metal–ferroelectric–metal stack (P4mm PbZr0.5Ti0.5O3 (001) film, TiC (001) electrodes, short-circuited), 16 cation planes thick, ending in (Zr,Ti)O2 below and PbO above, ordered alloy, rock-salt TiC strained to fit the film, abrupt single-domain model, polarized away from the top interface; r²SCAN+rVV10 (remark: not checked against measurements; the electrode is strained by up to 7.7%; carriers spilled into the film in r2SCAN+rVV10, so barriers and fields reflect a pinned band edge, not the interface); zero-field polarization P_z of the local structure in the middle of the film: 71.9 μC/cm²; electric displacement D at the film center: 69.1 μC/cm²
zero-bias MIM junction of FE Hf0.5Zr0.5O2(001) (Pca2_1) with W(110) on both sides, 8 cation planes thick, ordered alloy, bcc W strained to fit the film, single domain, polarization counted from cubic fluorite, with Ge in place of all the outermost cations at its top interface, polarized toward the top interface; r²SCAN+rVV10 (remark: not checked against measurements; an interface reacted); polarisation perpendicular to the film for its central atomic structure at E = 0, relative to Fm-3m fluorite: 52.7 μC/cm²; electric displacement D at the film center: 52.4 μC/cm²; ε_zz at the film center (relative to bulk at the same in-plane lattice): 0.1 %
shorted PbZr0.5Ti0.5O3-based FeCAP (P4mm phase, (001) orientation) with Rh(001) electrodes, 16 cation planes thick, ending in (Zr,Ti)O2 below and PbO above, ordered alloy, fcc Rh strained to fit the film, single domain, polarized away from the top interface; r²SCAN+rVV10 (remark: not checked against measurements; the electrode is strained by up to 6.0%; an interface reacted); zero-field polarization P_z of the local structure in the middle of the film: 81.7 μC/cm²; electric displacement D at the film center: 81.0 μC/cm²; ε_zz at the film center (relative to bulk at the same in-plane lattice): -0.2 %
short-circuited HfN(111)/Pca2_1-HfO2(001)/HfN(111) heterostructure with each electrode terminated by its N plane, monodomain film of 8 cation layers, rocksalt HfN electrodes strained to the film lattice, sharp interfaces, P relative to cubic fluorite; r²SCAN+rVV10 (remark: not checked against measurements; the electrode is strained by up to 5.8%; an electrode reconstructed); polarisation perpendicular to the film for its central atomic structure at E = 0, relative to Fm-3m fluorite: 58.1 μC/cm²; electric displacement D at the film center: 58.8 μC/cm²; ε_zz at the film center (relative to bulk at the same in-plane lattice): -0.6 %
shorted thin-film capacitor of wurtzite-structured Al0.86B0.14N(0001) with V-terminated VN(111) as top and bottom electrodes, 8-cation-layer film, minority cations ordered in zigzag chains, rocksalt VN electrodes strained to the film lattice, monodomain; r²SCAN+rVV10 (remark: not checked against measurements; an interface reacted); polarization along the film normal for the mid-film geometry at zero electric field, with respect to the layered hexagonal structure: 139.5 μC/cm²; ε_zz at the film center (relative to bulk at the same in-plane lattice): 0.2 %
short-circuited metal-insulator-metal stack (metal: W(110), insulator: wurtzite Al0.75Y0.25N(0001)), 8 cation planes thick, ordered alloy with zigzag chains of the minority cation, bcc W strained to the film, single domain; r²SCAN+rVV10 (remark: not checked against measurements; the electrode is strained by up to 5.4%; an interface reacted); polarization along the film normal for the mid-film geometry at zero electric field, with respect to the layered hexagonal structure: 118.4 μC/cm²; electric displacement D at the film center: 120.7 μC/cm²; ε_zz at the film center (relative to bulk at the same in-plane lattice): 0.2 %